Calculated properties

## Mg2ZnCdSe4 on GaInAs2 at +0% strain, cation first
GGA-PBEsol results
magnitude of the lattice strain in the barrier layer: 0.403 %

## AlGaIn2As4-on-AlGaAsSb stack (AlGaAsSb strain +0.7%, cation-first sequence)
GGA-PBEsol results
magnitude of the lattice strain in the barrier layer: 1.11 %

## MgZnSeTe-on-Ga3InP3Sb stack (Ga3InP3Sb strain +2.25%, cation-first sequence)
GGA-PBEsol results
magnitude of the lattice strain in the barrier layer: 2.92 %

## Al3GaAsSb3-on-In2PAs stack (In2PAs strain +0.9%, cation-first sequence)
GGA-PBEsol results
magnitude of the lattice strain in the barrier layer: 0.144 %

## In2PSb-on-InSb stack (InSb strain +0.1%, cation-first sequence)
GGA-PBEsol results
magnitude of the lattice strain in the barrier layer: 5.28 %

## anion-first junction between AlIn3P3As and underlying AlGa3As2Sb2 held at −0.5% strain
GGA-PBEsol results
magnitude of the lattice strain in the barrier layer: 0.620 %

## GaInPSb-on-InAs stack (InAs strain −1.5%, cation-first sequence)
GGA-PBEsol results
magnitude of the lattice strain in the barrier layer: 0.149 %

## ZnCdSe2-on-GaIn3As4 stack (GaIn3As4 strain +0%, cation-first sequence)
GGA-PBEsol results
magnitude of the lattice strain in the barrier layer: 2.10 %

## GaIn3As4 on Ga3InAs4 at +0.8% strain, cation first
GGA-PBEsol results
magnitude of the lattice strain in the barrier layer: 2.80 %

## Al4AsSb3 on Ga3InSb4 at +0% strain, cation first
GGA-PBEsol results
magnitude of the lattice strain in the barrier layer: 2.92 %

## ZnTe-on-GaInAs2 stack (GaInAs2 strain +0.25%, cation-first sequence)
GGA-PBEsol results
magnitude of the lattice strain in the barrier layer: 2.93 %

## Al3GaAs4-on-GaAs stack (GaAs strain +0%, cation-first sequence)
GGA-PBEsol results
magnitude of the lattice strain in the barrier layer: 0.198 %

## Al2AsSb-on-GaIn3As4 stack (GaIn3As4 strain −1%, cation-first sequence)
GGA-PBEsol results
magnitude of the lattice strain in the barrier layer: 0.0667 %

## heterojunction of CdS on Ga3InAs4 (strain +0%) with anion-first stacking and gallium–selenium atom pairs
GGA-PBEsol results
magnitude of the lattice strain in the barrier layer: 0.983 %

## MgZnCd2Se4 on GaInAs2 at +0.25% strain, cation first
GGA-PBEsol results
magnitude of the lattice strain in the barrier layer: 0.764 %

## GaInSb2-on-In2PAs stack (In2PAs strain +0.9%, cation-first sequence)
GGA-PBEsol results
magnitude of the lattice strain in the barrier layer: 4.42 %

## cation-first AlInAs2 on +1% strained Ge
GGA-PBEsol results
magnitude of the lattice strain in the barrier layer: 2.54 %

## AlGaPAs-on-Ga4PAs3 stack (Ga4PAs3 strain +0%, cation-first sequence)
GGA-PBEsol results
magnitude of the lattice strain in the barrier layer: 0.787 %

## ZnTe-on-Ga3InSb4 stack (Ga3InSb4 strain +0.25%, cation-first sequence)
GGA-PBEsol results
magnitude of the lattice strain in the barrier layer: 2.69 %

## AlP on −0.76%-strained SiGe3 (cation first, with Sb–Zn pairs)
GGA-PBEsol results
magnitude of the lattice strain in the barrier layer: 1.87 %

## InP-on-In2PAs stack (In2PAs strain +0%, cation-first sequence)
GGA-PBEsol results
magnitude of the lattice strain in the barrier layer: 1.78 %

## GaIn3As2Sb2-on-InAs stack (InAs strain +0.9%, cation-first sequence)
GGA-PBEsol results
magnitude of the lattice strain in the barrier layer: 0.919 %

## Ga2In2AsSb3-on-InAs stack (InAs strain +0%, cation-first sequence)
GGA-PBEsol results
magnitude of the lattice strain in the barrier layer: 1.90 %

## Al3GaSb4-on-Ga3InAs2Sb2 stack (Ga3InAs2Sb2 strain +0%, cation-first sequence)
GGA-PBEsol results
magnitude of the lattice strain in the barrier layer: 2.54 %